Calculated properties

## Ge2BiSbTe5 [#8]
PBE results
remark: doubtful: the cell and its end members may not have kept one structure
energy of mixing from Ge2Sb2Te5 and Ge2Bi2Te5 in the Cm structure: 0.632 meV/atom

## Ge4BiSb3Te10 [Pm]
PBEsol results
remark: doubtful: the k-mesh, or the interpolation on it, may be too coarse
energy of mixing from Ge2Sb2Te5 and Ge2Bi2Te5 in the Cm structure: 1.241 meV/atom